PBEsol predicts that monoclinic Ag7AuCuSn2 in Cm, monoclinic has a formation energy of 0.0 eV atom⁻¹.
optB88-vdW predicts that In substituting for Sb in Sr2PtNSb in P4/mmm (1 in 6) (remark: doubtful: it includes the strain energy of another functional's geometry) has a substitution energy of 1.2 eV.
HSE03 predicts that Pt_Ag (site 2 of 2) in monoclinic LaAg4In8 in C2/m, monoclinic (x_Pt = 12.5%) has a density of states within about 0.4 eV of the Fermi energy of 0.296 states/eV per atom.
HSE06 predicts that a (010) slab of orthorhombic SrAg2GeS4 in Pmn2_1, orthorhombic (d_slab = 13.0 Å) has a surface energy σ of 0.2 J/m2.
r2SCAN+D3(BJ) gives a freestanding sheet of orthorhombic WMoS3Se in Pmc2_1, orthorhombic (N = 3 layers) (remark: doubtful) an E_vac − E_CBM of 5.0 eV.
r2SCAN gives a (010) slab of orthorhombic bismuth oxide in Pbcn, orthorhombic (d_slab = 7.8 Å) a surface energy σ of 0.3 J/m2.
MACE-MPA-0 (machine-learned potential) predicts that monoclinic KYSiSe2S2 in P2_1, monoclinic has a formation energy of -1.3 eV atom⁻¹.
PBEsol predicts that a (11-20) slab of rhombohedral BaNi2Ge in R-3m, rhombohedral (d_slab = 8.2 Å) has a WF of 3.1 eV.
PBEsol predicts that Ta_Ru[0] (next to 4 Nb, 5 Ru and 4 Ta) in tetragonal TiTaNbRu3 in P4mm, tetragonal (24-atom simulation cell) has a density of states within about 0.4 eV of the Fermi energy of 0.707 states/eV per atom.
mBJ predicts that triclinic SiCO4 in P1, triclinic has an electron band mass of 0.84 m_0.
vdW-DF3-opt2 gives AgCu in P4/nmm (remark: doubtful: it includes the strain energy of another functional's geometry) a formation energy of 0.0 eV atom⁻¹.
HSEsol gives Sr2Cu2CoO2Se2 in I4/mmm a magnetic moment of 0.3 μ_B/atom.
r2SCAN+D3(BJ) gives a freestanding sheet of rhombohedral InGeTe in R-3m, rhombohedral (1 layer thick) a calculated direct gap Eg,dir of 0.446 eV.
r2SCAN+SOC predicts that a (110) slab of tetragonal V3W5 in P4/mmm, tetragonal (d_slab = 4.4 Å) (remark: doubtful: it includes the strain energy of another functional's geometry) has a surface energy σ of 3.3 J/m2.
r2SCAN+D3(BJ) gives monoclinic AsSb4P in Cm, monoclinic a mean bond length at the P site for 3-fold coordination of 2.584 Å and a mean bond length at the Sb site for 3-fold coordination of 2.749 Å.
HSE06 gives monoclinic BaNi3P2 in C2/m, monoclinic a calculated bandgap of 0.0 eV.